DFT results

Calculations on Zr substituting for Ti in Hf2TiCN2 (space group P-3m1) (1 in 4) with DFT (PBE) yield a lattice constant a of 3.203 Å, a lattice constant c of 7.791 Å, a mean distance from the doped site to its 6 nearest neighbours of 2.254 Å and a change in volume per atom of 1.994 %.

Calculations on EuNi2As2 (space group I4/mmm) with DFT (PBE) yield a largest spin moment on one atom of 6.474 μB.

Calculations on neutral Ru_{Bi} in BiRuO3 (space group R3c) (cell size N_atoms = 30) with DFT (PBE) yield a density of states within about 0.4 eV of the Fermi level of 0.566 states/eV per atom.

Calculations on an isolated sheet of Sn2Ge6S3Se5 (space group Pm) (layer number N = 1) with rev-vdW-DF2 yield an electron affinity of 3.82 eV.